First-principles data

r2SCAN+U gives Mg3FeSi2O8 [Pmc21] a rms displacement at 298 K (Si, a) of 0.063 Å, a rms displacement at 298 K (Si, b) of 0.053 Å, a rms displacement at 298 K (Si, c) of 0.064 Å, a rms displacement at 298 K (O, a) of 0.074 Å, a rms displacement at 298 K (O, b) of 0.068 Å and a rms displacement at 298 K (O, c) of 0.077 Å.

r2SCAN + spin-orbit coupling gives electrons in Ag2CuPS4 [I-4] a highest power factor over relaxation time (with a coefficient of at least 100 microvolt per K, 300 K) of 1.9 ×10¹⁰ W/(m K² s) and a highest power factor over relaxation time (with a coefficient of at least 100 microvolt per K, 600 K) of 5.5 ×10¹⁰ W/(m K² s).